DFT results

Task: estimate the rev-vdW-DF2 result for an ordered monolayer of the thiol C6H6S (R-SH → RS* + H*, R = phenyl, H* on a surface anion) on bare RuO2(110) surface (2.55 molecules per square nanometre, with 1 in the computational cell) (remark: not checked against measurements; r2SCAN+rVV10's magnetism here may be an artefact).
Answer: substrate work function before coating 5.68 eV

Q: What does BEEF-vdW on rev-vdW-DF2 geometries give for an ordered monolayer of the phosphonic acid C2H7O3P (R-PO(OH)2 → RPO3H* + ½ H2, R = ethyl) on (111) face of bare iridium (3.93 molecules per square nanometre, with 1 in the computational cell) (remark: not checked against measurements)?
A: The substrate work function before coating is 5.71 eV.

Q: What does rev-vdW-DF2 give for an ordered monolayer of the carboxylic acid C19H38O2 (R-COOH → RCOO* + ½ H2, R = octadecyl) on bare β-Mo2N-type tetragonal W2N(001) (3.64 molecules per square nanometre, with 2 in the computational cell) (remark: not checked against measurements)?
A: The substrate work function before coating is 4.23 eV.

Q: What does rev-vdW-DF2 give for an ordered monolayer of the thiol C11H24OS (R-SH → RS* + ½ H2, R = 11-hydroxyundecyl) on (111) face of bare silver (3.97 molecules per square nanometre, with 2 in the computational cell) (remark: not checked against measurements)?
A: The substrate work function before coating is 4.80 eV.

Task: estimate the optB88-vdW on rev-vdW-DF2 geometries result for an ordered monolayer of the phosphonic acid C10H6F17O3P (R-PO(OH)2 → RPO3* + H2, R = 1H,1H,2H,2H-perfluorodecyl) on bare NiAl(110) surface (2.89 molecules per square nanometre, with 1 in the computational cell) (remark: not checked against measurements; noisy by about 0.05 eV).
Answer: substrate work function before coating 4.90 eV

Task: estimate the optB88-vdW on rev-vdW-DF2 geometries result for an ordered monolayer of the alkyne C10H18 (R-C≡CH → RCC* + ½ H2, R = octyl) on bare Al(111) (4.15 molecules per nm², 2 per cell) (remark: not checked against measurements; noisy by about 0.05 eV).
Answer: substrate work function before coating 4.21 eV

Q: What does optB88-vdW on rev-vdW-DF2 geometries give for an ordered monolayer of the carboxylic acid C7HF5O2 (R-COOH → RCOO* + ½ H2, R = pentafluorophenyl) on (110) face of bare tantalum (4.35 molecules per square nanometre, with 2 in the computational cell) (remark: not checked against measurements; noisy by about 0.05 eV)?
A: The substrate work function before coating is 4.99 eV.

Task: estimate the optB88-vdW on rev-vdW-DF2 geometries result for an ordered monolayer of the sulfonic acid C10H5F17O3S (R-SO3H → RSO3* + ½ H2, R = 1H,1H,2H,2H-perfluorodecyl) on (111) face of bare platinum (3 molecules per square nanometre, with 1 in the computational cell) (remark: not checked against measurements; noisy by about 0.05 eV).
Answer: substrate work function before coating 5.99 eV

Q: What does optB88-vdW on rev-vdW-DF2 geometries give for an ordered monolayer of the phosphonic acid C6H2F5O3P (R-PO(OH)2 → RPO3H* + ½ H2, R = pentafluorophenyl) on bare RuAl(110) surface (2.66 molecules per square nanometre, with 1 in the computational cell) (remark: not checked against measurements; r2SCAN+rVV10's magnetism here may be an artefact; noisy by about 0.05 eV)?
A: The substrate work function before coating is 4.91 eV.

Q: What does optB88-vdW on rev-vdW-DF2 geometries give for an ordered monolayer of the alkyne C8H6 (R-C≡CH → RCC* + ½ H2, R = phenyl) on bare Rh(111) (4.02 molecules per nm², 2 per cell) (remark: not checked against measurements; noisy by about 0.05 eV)?
A: The substrate work function before coating is 5.45 eV.

Task: estimate the optB88-vdW on rev-vdW-DF2 geometries result for an ordered monolayer of the alcohol C18H38O (R-OH → RO* + ½ H2, R = octadecyl) on bare Cu(100) (4.51 molecules per nm², 2 per cell) (remark: not checked against measurements; noisy by about 0.05 eV).
Answer: substrate work function before coating 4.83 eV

Q: What does BEEF-vdW on rev-vdW-DF2 geometries give for an ordered monolayer of the thiol C18H38S (R-SH → RS* + ½ H2, R = octadecyl) on (0001) face of bare titanium (3.85 molecules per square nanometre, with 2 in the computational cell) (remark: not checked against measurements; r2SCAN+rVV10's magnetism here may be an artefact)?
A: The substrate work function before coating is 4.53 eV.